DFT results

According to PET-MAD-S 1.6 (machine-learned potential), a neutral silver vacancy defect (VAg) (site 4 of 7) in Ag14PdPt (Amm2) (32 atoms per supercell, pure elements as reference) has a defect formation enthalpy ΔH_f of 0.87 eV. At the MACE-MPA-0 (machine-learned potential) level, Ge2IrMo2Ni (P-4m2) (remark: doubtful: the cell is unstable against strain in DFT) shows a G_Hill of 27.92 GPa, a Young's modulus (Voigt–Reuss–Hill average) of 80.16 GPa, an elastic stiffness constant C11 of 225.4 GPa, an elastic stiffness constant C12 of 223.5 GPa, an elastic stiffness constant C13 of 178.5 GPa and an elastic stiffness constant C33 of 255.4 GPa.